Task: estimate the DFT-r2SCAN result for B6P [R-3m].
Answer: energy of formation -0.33 eV/atom
In experiments on B6P (R-3m), the formation enthalpy is -129.7 kJ/mol (298 K, from white phosphorus; uncertainty up to 25 kcal/mol; assumed Debye temperature used, vapour equilibrium).